First-principles data

Q: What does LDA give for wurtzite GaN with Dy on 33.3% of the cation sites (stress-free, one quasi-random Ga32Dy16N48 cell, single domain) (remark: not checked against measurements)?
A: The piezoelectric tensor element e33 is 1.80 C m⁻², the piezoelectric tensor element e31 is -0.66 C m⁻², the piezoelectric tensor element e15 is -0.35 C m⁻² and the e31,eff of a substrate-clamped thin film is -1.66 C m⁻².

Q: What does r2SCAN give for wurtzite AlN with Fe on 16.7% of the cation sites (stress-free, one quasi-random Al40Fe8N48 cell, single domain) (remark: not checked against measurements; an electronic state is unsure)?
A: The piezoelectric tensor element e33 is 1.34 C m⁻², the piezoelectric tensor element e31 is -0.53 C m⁻², the piezoelectric tensor element e15 is -0.24 C m⁻² and the e31,eff of a substrate-clamped thin film is -0.96 C m⁻².

Task: estimate the PBEsol result for wurtzite Al0.75Sc0.25N with La on 8.33% of the cation sites ((0001) film at -1% biaxial strain, one quasi-random Al32Sc12La4N48 cell, single domain) (remark: not checked against measurements).
Answer: piezoelectric tensor element e33 2.23 C m⁻², piezoelectric tensor element e31 -0.69 C m⁻², piezoelectric tensor element e15 -0.52 C m⁻² and e31,eff of a substrate-clamped thin film -1.85 C m⁻²

Q: What does r2SCAN+rVV10 give for Pca2₁ HfO₂ with 3.12% Mg on cation sites, compensated by vacancies on 1.56% of O sites (single-domain (111) epitaxial film at +3% in-plane biaxial strain, single Hf₃₁MgO₆₃ SQS, 1 ∥ long axis, 3 ∥ polarization defined relative to the fluorite phase) (remark: not checked against measurements; functionals disagree widely)?
A: The piezoelectric tensor element e33 is -1.45 C m⁻².

Task: estimate the r2SCAN result for wurtzite Al₀.₆₇Sc₀.₃₃N with 16.7% La on the cation sublattice (single-domain (0001) epitaxial film, -3% biaxial strain, alloy modeled by one Al₂₄Sc₁₆La₈N₄₈ SQS) (remark: not checked against measurements).
Answer: piezoelectric tensor element e33 1.83 C m⁻², piezoelectric tensor element e31 -0.42 C m⁻², piezoelectric tensor element e15 -1.07 C m⁻² and e31,eff of a substrate-clamped thin film -1.27 C m⁻²

Task: estimate the LDA result for Pca2₁ Hf₀.₅Zr₀.₅O₂ with 6.25% Ba on cation sites, compensated by vacancies on 3.12% of O sites (single-domain (001) epitaxial film at -2% in-plane biaxial strain, single Hf₁₅Zr₁₅Ba₂O₆₂ SQS, 1 ∥ long axis, 3 ∥ polarization defined relative to the fluorite phase) (remark: not checked against measurements; functionals disagree widely).
Answer: piezoelectric tensor element e33 -1.35 C m⁻²

Q: What does r2SCAN+rVV10 give for vacancy-compensated Be-doped wurtzite AlN (Be on 18.8% of cation sites, vacancies on 6.25% of N sites) (zero pressure, one Al₃₉Be₉N₄₅ SQS, single-domain state) (remark: not checked against measurements)?
A: The piezoelectric tensor element e33 is 1.39 C m⁻², the piezoelectric tensor element e31 is -0.50 C m⁻², the piezoelectric tensor element e15 is -0.24 C m⁻² and the e31,eff of a substrate-clamped thin film is -0.94 C m⁻².

Task: estimate the LDA result for Sn-substituted Pca2₁ ZrO₂, 12.5% of cation sites (zero stress, single Zr₂₈Sn₄O₆₄ SQS, single domain, axis 1 ∥ long axis, axis 3 ∥ P (fluorite reference)) (remark: not checked against measurements).
Answer: piezoelectric tensor element e33 -2.24 C m⁻², piezoelectric tensor element e31 -2.15 C m⁻², piezoelectric tensor element e32 -1.97 C m⁻², piezoelectric tensor element e15 -0.28 C m⁻² and piezoelectric tensor element e24 0.59 C m⁻²